crystal  symmetry  system  method  remark  result
Ca3HgO  Pm-3m  -  LDA  -  computed band gap 0.00 eV
CoNiCl6  P-31m  +3% uniaxial strain along [0001]  MS-PBEl  doubtful: the average over energy may be far from the value at the Fermi level itself, and can even change the other way  density of states within about 0.2 eV of the Fermi level 0.496 states/eV per atom
MoPd8  I4/mmm  +0.75% biaxial strain in the (001) plane  HSE06  -  energy relative to the unstrained cell 1.109 meV/atom; mean in-plane stress, positive in tension 1.444 GPa
InAl2P3  C2/m  at 1 GPa  PBEsol  doubtful  hole mass (harmonic mean over directions) 0.334 m_e
ordered Ga0.4In0.6N  C2/m  -  evGW0@r2SCAN  -  computed band gap 1.21 eV
FeCoNi5  R3m  -  PBEsol+DMFT  -  computed band gap 0.00 eV
Mo2Ir3Zn  P4/mmm  -  MACE-MPA-0 (machine-learned potential)  -  lowest optical phonon at the zone centre (negative if imaginary) 75.07 cm⁻¹
CoPt2Ni8  C2/m  -0.5% biaxial strain in the (010) plane  HISS  -  density of states within about 0.4 eV of the Fermi level 0.269 states/eV per atom; spin polarisation near the Fermi level -22.90 %; largest spin moment on one atom 1.962 μB
TiSnTaSe6  P3m1  -  HSE06+D3(BJ)  -  computed band gap 0.00 eV
BeZnSe2  Cm  +1.6% uniaxial strain along [010]  OFR2  -  computed band gap 2.55 eV
ordered Cd0.375Zn0.625S0.75Te0.25  P3m1  +1.6% biaxial strain in the (0001) plane  PBEsol  -  volume 23.8 Å³/atom
Se2Cl  C2/m  -  vdW-DF3-opt1  -  volume 24.8 Å³/atom
PbMgYTaO6  F-43m  -  sX-LDA  -  computed smallest direct gap 4.426 eV
Ni4AgGa  Cmmm  -  MACE-MPA-0 (machine-learned potential)  -  volume 12.5 Å³/atom
Fe5Ga2Si  I4/mmm  +1.5% biaxial strain in the (001) plane  SevenNet-0 (machine-learned potential)  -  energy relative to the unstrained cell 2.110 meV/atom; mean in-plane stress, positive in tension 2.035 GPa
KCoGaF6  P312  -  PBEsol  -  volume 15.2 Å³/atom